Task: estimate the DFT-r2SCAN result for SnZn7La2 (space group P-4m2).
Answer: unscreened plasma frequency 4.44 eV, root-mean-square Fermi velocity 6.05 ×10⁵ m/s, product of electrical resistivity ρ and carrier mean free path λ 16.0 ×10⁻¹⁶ Ω m², minimum plasma frequency 3.57 eV, Drude plasma energy (maximum over directions) 4.81 eV and product of resistivity and electron mean free path along the most favourable axis 13.5 ×10⁻¹⁶ Ω m²